First-principles data

When interstitial H at the Σ5 (210)[001] symmetric tilt grain boundary in rock-salt TiN (most stable site, one solute atom per 0.80 nm²) is calculated with r2SCAN meta-GGA, the shortest H-Ti distance from the solute is 1.82 Å, the shortest H-N distance from the solute is 2.45 Å, the Bader charge of the H solute is -0.56 e and the Voronoi volume of the H solute is 13.8 Å³.